DFT results

r2SCAN predicts that the tetragonal Zr$_{4}$NbTe$_{4}$(310) surface (space group I4/m, #87) has a surface energy of 0.59 J/m².

r2SCAN gives the (311) surface of HgRh2S4 (space group Fd-3m) (remark: may be polar) a surface energy of 0.93 J/m².

r2SCAN+rVV10 gives the (11-20) surface of MgScAlO4 (space group R3m) a surface energy of 1.60 J/m².

r2SCAN+rVV10 predicts that the orthorhombic Cs$_{4}$Au(110) surface (space group Cmmm, #65) has a surface energy of 0.10 J/m².

r2SCAN gives the trigonal Na$_{8}$Tl$_{7}$PbNi$_{8}$F$_{48}$(0001) surface (space group P312, #149) (remark: may be polar) a surface energy of 0.40 J/m².

r2SCAN gives the tetragonal Nb$_{4}$ZnSi(210) surface (space group P4/mcc, #124) a surface energy of 2.62 J/m².

r2SCAN predicts that the (20-25) surface of V6Fe7 (space group R-3m) has a surface energy of 2.56 J/m².

r2SCAN+rVV10 gives the rhombohedral SnBi$_{2}$Se(10$\bar{1}$7) surface (space group R$\bar{3}$m, #166) (remark: perhaps lowered by a distortion) a surface energy of 0.44 J/m².

r2SCAN predicts that the (20-1) surface of Pd4AuB (space group C2/m) has a surface energy of 1.47 J/m².

r2SCAN predicts that the (101) surface of alpha-Na2PtO3 (space group C2/c) has a surface energy of 1.15 J/m².

r2SCAN predicts that the monoclinic Ir$_{3}$Ge$_{4}$(11$\bar{1}$) surface (space group C2/m, #12) has a surface energy of 1.29 J/m².

r2SCAN+rVV10 predicts that the (11-1) surface of BaCuBr3 (space group P21/c) has a surface energy of 0.35 J/m².